DFT results

## monoclinic Si2C (Cm), C-site N (NC) (site 1 of 4), substituted fraction x = 1/12
DFT-PBEsol results
substitution energy: 0.4 eV

## (100) orthorhombic Ni5Al3 surface (Pbam), 12.4 Å thin film
DFT-HSE06 results
calculated electronic band gap: 0.0 eV

## NaMgIrH6 (F-43m)
DFT (LDA) results
calculated width of the largest electronic gap close to E_F: 3.258 eV
calculated highest occupied to lowest unoccupied eigenvalue gap: 3.258 eV

## hexagonal YScB4 (P6/mmm), neutral C interstitial (C_i), supercell size: 24 atoms
DFT-r2SCAN results
largest host-atom relaxation distance: 0.444 Å

## NaMg2AlSe2S2 (Fmm2)
MACE-MPA-0 (machine-learned potential) results
isotropic aggregate V_S: 2.300 km s⁻¹
θ_D from the mean sound velocity: 263.1 K

## MgI2 (P3m1), Se substituting for I (site 3 of 6), 1 in 24
r2SCAN+D3(BJ) results
total magnetic moment per cell: 1 μB
largest on-site spin moment: 0.549 μB

## monoclinic Hf2TiGe2 (C2/m)
MACE-MPA-0 (machine-learned potential) results
mean atomic volume: 18 Å³ per atom

## tetragonal Nb2MoGa2 (P4/mbm)
DFT-PBEsol results
mean atomic volume: 16 Å³ per atom

## tetragonal CoSn2 (I4/mcm), Co-site Bi (BiCo), substituted fraction x = 1/8
DFT-PBEsol results
substitution energy: 3.1 eV

## orthorhombic ordered Cd0.5Zn0.5S (Pmm2), neutral antisite Zn on the Cd sublattice (ZnCd) (site 2 of 2), supercell size: 24 atoms, reference: pure elements
SevenNet-0+D3(BJ) (machine-learned potential) results
formation energy: -0.4 eV

## orthorhombic WAlO4 (Cmmm), W-site K (KW), substituted fraction x = 1/4
PET-OMAD-S (machine-learned potential) results
substitution energy: 5.1 eV

## hexagonal CaAg6Ga4 (P-6m2)
EV93 results
density of states within about 0.4 eV of the Fermi energy: 0.363 states/eV per atom

## (010) monoclinic Pb5SSe2Te2 surface (C2/m), 8.8 Å thin film
WC results
electron affinity χ: 3.5 eV

## (100) tetragonal WSi surface (P4/nmm), 11.0 Å thin film
rev-vdW-DF2 results
density of states within about 0.2 eV of the Fermi energy: 0.518 states/eV per atom

## Zr5In (Cmmm)
vdW-DF results
density of states within about 0.2 eV of the Fermi energy: 1.178 states/eV per atom

## hexagonal BaCuBi (P63/mmc), Bi-site Ge (GeBi), substituted fraction x = 1/8
DFT-r2SCAN results
unit cell dimension a: 4.658 Å
length of lattice vector c: 9.705 Å
avg. dopant–NN distance (3 neighbors): 2.448 Å
relative change in mean atomic volume: -1.488 %

## trigonal SrRuCoO6 (P312)
DFT-r2SCAN results
largest on-site spin moment: 1.147 μB

## rhombohedral Ru2Te3 (R-3)
BEEF-vdW results
mean atomic volume: 23 Å³ per atom

## orthorhombic TlIn3Cu2Cl4Br4 (Amm2)
DFT-PBEsol results
enthalpy of formation: -0.7 eV per atom

## Y5PdCu4 (P4/mmm), (101) surface, 10.1 Å film
DFT-PBEsol results
density of states within about 0.2 eV of the Fermi energy: 0.760 states/eV per atom

## (001) triclinic Au8ZnAl2 surface (P-1), 19.8 Å thin film
SOGGA results
remark: doubtful: the cells may differ in a second way, such as a distortion that only some of them made, so their differences needn't come from the stated change
work function Φ: 4.9 eV

## orthorhombic Ti3InN (Cmmm), N-site As (AsN), substituted fraction x = 1/6
r2SCAN+SOC results
remark: doubtful: it includes the strain energy of another functional's geometry
substitution energy: 4.0 eV

## cubic Rb2AgFeF6 (Fm-3m), Ag-site Hg (HgAg), substituted fraction x = 1/4
DFT-PBEsol results
remark: not the ground state; doubtful
total magnetic moment per cell: 19 μB

## tetragonal Nb2AlW12 (I4/m)
DFT-r2SCAN results
mean atomic volume: 16 Å³ per atom

## (110) tetragonal Ca5Au4Ge surface (P4/mmm), 7.5 Å thin film
r2SCAN+SOC results
work function Φ: 3.0 eV

## orthorhombic HfFeIn5 (Pmmm), neutral Hf vacancy defect (VHf), supercell size: 28 atoms, reference: pure elements
PET-OMat-S (machine-learned potential) results
formation energy: 0.1 eV

## tetragonal In5AlSb6 (P-4m2), neutral In vacancy defect (VIn) (site 1 of 3), supercell size: 24 atoms, reference: pure elements
PET-OMAD-S (machine-learned potential) results
formation energy: 2.2 eV

## ScPtSn (P63mc), (10-10) surface, 7.8 Å film
DFT-PBEsol results
surface formation energy: 1.8 J/m2

## rhombohedral ordered Cd0.6Hg0.4Se (R3m)
HISS results
calculated width of the largest electronic gap close to E_F: 1.047 eV
calculated highest occupied to lowest unoccupied eigenvalue gap: 1.047 eV

## LiAgBi2ZrO4Se2 (I-4m2)
DFT-r2SCAN results
D_calc: 7.918 g cm⁻³
average nearest-neighbor distance ⟨d_NN⟩: 2.415 Å
mean interatomic distance between lithium and its 8 nearest neighbouring atoms: 2.671 Å
mean interatomic distance between silver and its 8 nearest neighbouring atoms: 2.671 Å

## ZnGa2Se2S2 (Pm)
rev-vdW-DF2 results
mean interatomic distance between selenium and its 3 nearest neighbouring atoms: 2.492 Å
mean interatomic distance between sulfur and its 3 nearest neighbouring atoms: 2.398 Å

## K2TaNbO6 (I4mm)
DFT-HSE06 results
calculated electronic band gap: 3.2 eV
experiment: KTa0.5Nb0.5O3 (alloy): band gap 3.6 eV